Formula; Symmetry; Case; measured; Functional; ΔEf [eV atom⁻¹]
AgAuF4; C2/m; -; -; r2SCAN+rVV10; -1.27
Mg2PdIn; P4/mmm; -; -; r2SCAN+rVV10; -0.39
RaAcTl2; Fm-3m; -; -; r2SCAN meta-GGA; -0.38
YbGa2Al2; I4/mmm; -; -; r2SCAN meta-GGA; -0.43
Ag6GaO2; P-3m1; no spin; -; r2SCAN meta-GGA; -0.61
ZrCl3; P63/mcm; -; ZrCl3 (phase not stated): formation enthalpy -179 kcal/mol, or -1.94 eV/atom (single crystal, 298.15 K); DFT (PBE); -1.82
Li2CuFeF6; P1; -; -; r2SCAN+U; -2.57
Au5Hg; C2/m; -; -; r2SCAN meta-GGA; 0.03